Simulation summary

Compound & Space group & System & Theory & Result & lab value \\
\hline
V$_3$MnLi$_2$O$_8$ & R3m & - & GGA-PBEsol & mass density 4.198 g/cc; mean NN distance 1.924 Å; cell parameter a 5.719 Å; unit-cell parameter c 14.64 Å; average V-site bond length (6 nearest neighbors) 1.941 Å & - \\
AgCl & P63mc & - & GGA-PBEsol & mass density 4.679 g/cc; mean NN distance 2.542 Å; cell parameter a 4.196 Å; unit-cell parameter c 6.672 Å; minimum distance from Ag to any other atom 2.542 Å & AgCl (NaCl type, Fm-3m): density 5.57 g/cm³ \\
MoTiN$_2$ & P-3m1 & - & GGA-PBE & mass density 7.220 g/cc; mean NN distance 2.147 Å; cell parameter a 2.863 Å; unit-cell parameter c 5.569 Å; average Ti-site bond length (6 nearest neighbors) 2.134 Å & - \\
Al3AsSe3 & R3m & - & r2SCAN meta-GGA & mass density 3.983 g/cc; mean NN distance 2.576 Å; cell parameter a 7.851 Å; unit-cell parameter c 9.204 Å; average Al-site bond length (14 nearest neighbors) 3.518 Å & - \\
BaCd4La & F-43m & -1.5% uniaxial strain along [001] & GGA-PBEsol & mass density 7.577 g/cc; mean NN distance 3.184 Å; min. La–1NN distance 3.526 Å; longest La bond length in the first coordination shell 3.725 Å; mean lateral strain ε$_{lat}$ 0.434 % & - \\
TaPbO$_3$ & Pm-3m & - & GGA-PBEsol & mass density 10.97 g/cc; mean NN distance 2.188 Å; cell parameter a 4.042 Å; average Pb-site bond length (12 nearest neighbors) 2.858 Å & - \\
BC8 tin & - & - & GGA-PBE & mass density 5.917 g/cc; mean NN distance 2.884 Å; cell parameter a 8.108 Å; minimum distance from Sn to any other atom 2.884 Å & Sn (white tin, I41/amd): density 7.3 g/cm³ (293 K) \\
MoSnS$_5$ & Pmn2$_1$ & - & GGA-PBEsol & mass density 3.293 g/cc; mean NN distance 2.246 Å; cell parameter a 4.710 Å; cell length b 4.701 Å; unit-cell parameter c 17.08 Å & - \\
Cs2AgYF6 & Fm-3m & - & DFT-LDA & mass density 5.300 g/cc; mean NN distance 2.363 Å; cell parameter a 8.973 Å; average Ag-site bond length (6 nearest neighbors) 2.354 Å & - \\
RuMo & R-3m & - & GGA-PBE & mass density 11.03 g/cc; mean NN distance 2.757 Å; cell parameter a 2.757 Å; unit-cell parameter c 13.52 Å; minimum distance from Ru to any other atom 2.757 Å & - \\
Nb$_2$S$_5$ & P2/m & - & GGA-PBE & mass density 3.247 g/cc; mean NN distance 2.343 Å; cell parameter a 5.014 Å; cell length b 4.731 Å; unit-cell parameter c 7.798 Å; lattice parameter β (conventional cell) 106.9 ° & - \\
rock-salt ScN & Fm-3m & - & GGA-PBEsol & mass density 4.398 g/cc; mean NN distance 2.233 Å; cell parameter a 4.466 Å; average Sc-site bond length (6 nearest neighbors) 2.233 Å & density 4.21 g/cm³ (cubic, theoretical (fully dense) density), a = 4.505 Å (NaCl type) \\
Sr$_2$SeCl$_2$ & Ibam & - & GGA-PBE & mass density 2.967 g/cc; mean NN distance 2.934 Å; cell parameter a 7.853 Å; cell length b 10.78 Å; unit-cell parameter c 8.599 Å; average Se-site bond length (4 nearest neighbors) 2.992 Å & - \\
ordered W$_{0.5}$Mo$_{0.5}$Se$_2$ & P-3m1 & - & rev-vdW-DF2 & mass density 8.021 g/cc; mean NN distance 2.543 Å; cell parameter a 3.302 Å; unit-cell parameter c 26.11 Å; average Se-site bond length (3 nearest neighbors) 2.543 Å & - \\
AlY$_2$N$_3$ & P-3m1 & - & GGA-PBE & mass density 5.405 g/cc; mean NN distance 2.302 Å; cell parameter a 3.314 Å; unit-cell parameter c 7.975 Å; average Y-site bond length (6 nearest neighbors) 2.392 Å & - \\
cesium iodide & Fm-3m & - & r2SCAN meta-GGA & mass density 3.643 g/cc; mean NN distance 3.898 Å; cell parameter a 7.795 Å; average Cs-site bond length (6 nearest neighbors) 3.898 Å & a = 7.66 Å (β, rock-salt); CsI (Pm-3m): density 4.526 g/cm³ \\
HfSi3O8 & P2 & - & GGA-PBE & mass density 6.056 g/cc; mean NN distance 1.793 Å; cell parameter a 4.401 Å; cell length b 5.147 Å; unit-cell parameter c 4.742 Å; lattice parameter β (conventional cell) 94.20 ° & - \\
AlGaNAs & P-6m2 & - & GGA-PBE & mass density 4.484 g/cc; mean NN distance 2.227 Å; cell parameter a 3.857 Å; unit-cell parameter c 5.337 Å; average As-site bond length (3 nearest neighbors) 2.227 Å & - \\
strontium cyanamide & R-3m & - & GGA-PBEsol & mass density 5.203 g/cc; mean NN distance 2.064 Å; cell parameter a 2.971 Å; unit-cell parameter c 15.98 Å; average C-site bond length (6 nearest neighbors) 1.926 Å & - \\
HfWSSe$_3$ & P3m1 & - & PBE+D3(BJ) & mass density 8.262 g/cc; mean NN distance 2.564 Å; cell parameter a 3.414 Å; unit-cell parameter c 12.57 Å; average Hf-site bond length (6 nearest neighbors) 2.633 Å & - \\
LiSbTe$_2$ & R3m & - & GGA-PBE & mass density 4.318 g/cc; mean NN distance 2.822 Å; cell parameter a 5.093 Å; unit-cell parameter c 19.72 Å; average Li-site bond length (4 nearest neighbors) 2.941 Å & - \\
ZrRbCsI$_6$ & F-43m & - & GGA-PBEsol & mass density 4.690 g/cc; mean NN distance 3.116 Å; cell parameter a 11.49 Å; average Zr-site bond length (6 nearest neighbors) 2.846 Å & - \\
rock-salt indium(III) nitride & - & (001) in-plane biaxial strain of -0.75% & GGA-PBEsol & mass density 8.633 g/cc; mean NN distance 2.303 Å; min. N–1NN distance 2.303 Å; longest N bond length in the first coordination shell 2.336 Å; strain along the (001) plane normal 0.669 % & unstrained InN (wurtzite, P63mc): density 6.88 g/cm³ (300 K) \\
AlTa & P4/mmm & - & GGA-PBEsol & mass density 10.57 g/cc; mean NN distance 2.801 Å; cell parameter a 2.801 Å; unit-cell parameter c 4.165 Å; average Ta-site bond length (12 nearest neighbors) 2.850 Å & - \\